DFT results

DFT-PBEsol run on palladium monoselenide (PdSe) (space group P4₂/m, tetragonal), Ge substituting for Se (Ge(Se)), substitution level 1/16 finished: ΔE_sub = 0.81 eV
DFT-HSE06 run on SnNiSb (space group R3̄m, rhombohedral), Pb substituting for Sb (Pb(Sb)), substitution level 1/8 (remark: doubtful) finished: ΔE_sub = 0.26 eV
DFT-r2SCAN run on scheelite scandium orthovanadate, Ta substituting for vanadium (Ta(V)), substitution level 1/8 finished: ΔE_sub = -1.62 eV
DFT-HSE06 run on TlCd₂AgS₄ (space group I4̄2m, tetragonal), Te substituting for S (Te(S)), substitution level 1/16 (remark: doubtful: it includes the strain energy of another functional's geometry) finished: ΔE_sub = 0.43 eV